Within r2SCAN ΔSCF on r2SCAN+rVV10 geometries, a surface O atom (bonded to H and Si, and to Hf of the adsorbate; level with the adsorbate-free surface's top heavy atom) beside the adsorbed product of the step Hf-O-H* + ZrCl4 → Hf-O-ZrCl3* + HCl (earlier: HfCl4 binds at O-H and loses Cl as HCl, then H2O replaces the grafted group's Cl with OH, releasing HCl (three times)) on (101) surface of α-cristobalite SiO2 with a single-silanol density of 4.9 nm⁻² (coverage 0.61 × 10¹⁴ cm⁻²) (remark: its lab check passed, but had no case like this; the product may have lower forms) is found to have a BE(O 1s) relative to E_vac of the surface prior to adsorption (single-line experimental calibration) of 539.84 eV, an E_B(O 1s) − E_B(substrate O 1s) of 1.87 eV, an O 1s CLS in the initial-state approximation, relative to the substrate peak of 1.73 eV and a final-state contribution to the O 1s core-level shift relative to the substrate peak of 0.14 eV.

A surface O atom (bonded to Hf, and to Mo of the adsorbate; 0.7 Å above the adsorbate-free surface's top heavy atom) beside the adsorbed product of the step O-MoF5* + H2O → O-MoF4(OH)* + HF (earlier: MoF6 binds at O-H and loses F as HF) on hydroxylated monoclinic HfO2 (-111) facet with 2.3 terminal OH and 2.3 μ-OH groups per nm² (coverage 0.76 × 10¹⁴ cm⁻²) was studied in PBEsol ΔSCF on r2SCAN+rVV10 geometries (remark: its lab check passed, but had no case like this; the product may have lower forms; less sure, as electrons probably drifted into a level that the hole pulls down), where its BE(O 1s) relative to E_vac of the surface prior to adsorption (single-line experimental calibration) equals 537.03 eV and its E_B(O 1s) − E_B(substrate O 1s) equals 1.68 eV.